Simulation summary

Compound, System, Theory, Remark, Energetically favored charge state with the Fermi level at the top of the valence band of amorphous InGaZn4O7 [e], Stable defect charge for the Fermi level at the bottom of the conduction band of amorphous InGaZn4O7 [e]
O vacancy with added H near the amorphous Al2O3/amorphous InGaZn4O7 interface, 1.0 Å from interface 1 on the amorphous InGaZn4O7 side, TASK, one site in one model; shallow levels aren't counted; the passivant doesn't stay bonded at the defect; includes a wider rearrangement of the stack; its depth differs with its charge, 3, 1
a Zn vacancy near the interface of amorphous HfO2 on amorphous InGaZn4O7, 2.2 Å into the amorphous InGaZn4O7 from interface 1, HSE06, one site in one model; shallow levels aren't counted; the defect moves or rebonds away from this site; includes a wider rearrangement of the stack, 2, -2